## CsBe₃NiF₉ (P6̄c2)
r²SCAN results
magnetization M: 0.14 μB/atom

## GeSSe (P3m1)
PBE+D3(BJ) results
min. optical phonon freq. at Γ (imag. as negative): 140.3 1/cm

## TaVO5 (Cmcm), at 6 GPa
r²SCAN results
longest O–neighbour distance in the first coordination sphere: 1.955 Å
volume change: -7.532 %

## ordered In₀.₈Ga₀.₂P₀.₈As₀.₂ (Cm)
PBEsol results
calculated energy gap: 0.39 eV